{"formula": "bare (110) face of GaAs", "case": "surface Ga atom (bonded to 3 As, and to N of the adsorbate; 0.2 Å below the adsorbate-free surface's top heavy atom) beside intact adsorbed HfCp(NMe2)3, coverage = 0.74/nm2", "xc": "HSE06 ΔSCF on r2SCAN+rVV10 geometries", "remark": "its lab check passed, but had no case like this; its calibration, in a metal, may not carry over", "BE(Ga 2p3/2) relative to E_vac of the surface prior to adsorption (single-line experimental calibration) [eV]": 1121.75}
{"formula": "bare (10-10) face of GaN", "case": "surface Ga atom (bonded to 3 N, and to C of the adsorbate; 0.1 Å above the adsorbate-free surface's top heavy atom) beside intact adsorbed AlEt3, coverage = 1.01/nm2", "xc": "r2SCAN ΔSCF on r2SCAN+rVV10 geometries", "remark": "its lab check passed, but had no case like this; its calibration, in a metal, may not carry over; at best metastable, as a reacted form is lower", "BE(Ga 2p3/2) relative to E_vac of the surface prior to adsorption (single-line experimental calibration) [eV]": 1121.73}
{"formula": "pristine (001) facet of m-HfO2", "case": "Ga atom (bonded to 3 C, and to O of the surface) of intact adsorbed GaEt3, coverage = 0.95/nm2", "xc": "PBEsol ΔSCF on r2SCAN+rVV10 geometries", "remark": "its lab check passed, but had no case like this; the surface is metastable, as it has a lower form; its calibration, in a metal, may not carry over", "BE(Ga 2p3/2) relative to E_vac of the surface prior to adsorption (single-line experimental calibration) [eV]": 1121.76}
{"formula": "bare Ge(100), with buckled dimers (p(2×2))", "case": "Ga atom (bonded to 3 C, and to Ge of the surface) of intact adsorbed GaEt3, coverage 0.78 per nm²", "xc": "r2SCAN ΔSCF on r2SCAN+rVV10 geometries", "remark": "its lab check passed, but had no case like this; its calibration, in a metal, may not carry over; at best metastable, as a reacted form is lower", "BE(Ga 2p3/2) relative to E_vac of the surface prior to adsorption (single-line experimental calibration) [eV]": 1120.48}
{"formula": "SiO2(101) (α-cristobalite, OSiMe3: 2.4 nm⁻², OH: 2.4 nm⁻²)", "case": "Ga atom (bonded to 3 Cl, and to O of the surface) of intact adsorbed GaCl3, coverage = 0.61/nm2", "xc": "PBEsol ΔSCF on r2SCAN+rVV10 geometries", "remark": "its lab check passed, but had no case like this; one of several forms of this termination; its calibration, in a metal, may not carry over", "BE(Ga 2p3/2) relative to E_vac of the surface prior to adsorption (single-line experimental calibration) [eV]": 1123.62}
{"formula": "bare Co(0001) surface", "case": "Ga atom (bonded to 3 C, and to 3 Co of the surface) of intact adsorbed GaMe3, coverage = 1.19/nm2", "xc": "PBEsol ΔSCF on r2SCAN+rVV10 geometries", "remark": "its lab check passed, but had no case like this; its calibration, in a metal, may not carry over; at best metastable, as a reacted form is lower", "Ga 2p3/2 core-level binding energy relative to E_F (calibrated against one experimental peak) [eV]": 1115.66}
{"formula": "pristine (010) facet of β-phase Ga2O3", "case": "surface Ga atom (bonded to 3 O, and to I of the adsorbate; 0.2 Å above the adsorbate-free surface's top heavy atom) beside reacted SiH2I2 (split into SiH2 (on O) and 2 × I (on Ga)), coverage = 0.73/nm2", "xc": "PBEsol ΔSCF on r2SCAN+rVV10 geometries", "remark": "its lab check passed, but had no case like this; the surface is metastable, as it has a lower form; its calibration, in a metal, may not carry over; other products may be lower", "BE(Ga 2p3/2) relative to E_vac of the surface prior to adsorption (single-line experimental calibration) [eV]": 1122.68}
{"formula": "clean C54-TiSi2(001)", "case": "Ga atom (bonded to Si of the surface) of reacted GaCl3 (split into Ga (on Si) and 3 × Cl (on Ti)), coverage = 0.64/nm2", "xc": "r2SCAN ΔSCF on r2SCAN+rVV10 geometries", "remark": "its lab check passed, but had no case like this; the thin slab distorts; the surface is metastable, as it has a lower form; its calibration, in a metal, may not carry over; other products may be lower", "Ga 2p3/2 core-level binding energy relative to E_F (calibrated against one experimental peak) [eV]": 1117.16}
{"formula": "H:Si0.5Ge0.5(100)-(2×1) with both atoms of every dimer singly H-terminated", "case": "Ga atom (in Cl3Ga; bonded to 3 Cl, and to Ge of the surface) of reacted GaCl3 (inserted into a surface Ge-Si bond), coverage = 0.82/nm2", "xc": "PBEsol ΔSCF on r2SCAN+rVV10 geometries", "remark": "its lab check passed, but had no case like this; one random arrangement of the alloy; its calibration, in a metal, may not carry over; other products may be lower", "BE(Ga 2p3/2) relative to E_vac of the surface prior to adsorption (single-line experimental calibration) [eV]": 1122.22}
{"formula": "bare amorphous InGaZnO4", "case": "surface Ga atom (bonded to 3 O, and to N of the adsorbate; 1.1 Å below the adsorbate-free surface's top heavy atom) beside the adsorbed product of the step Hf(NMe2)3* → Hf(NMe2)2* + NMe2* (earlier: Hf(NMe2)4 dissociates at its bond to NMe2), coverage 0.86 per nm²", "xc": "PBEsol ΔSCF on r2SCAN+rVV10 geometries", "remark": "its lab check passed, but had no case like this; one small patch, and a learned potential made the glass; its calibration, in a metal, may not carry over; the product may have lower forms", "BE(Ga 2p3/2) relative to E_vac of the surface prior to adsorption (single-line experimental calibration) [eV]": 1122.80}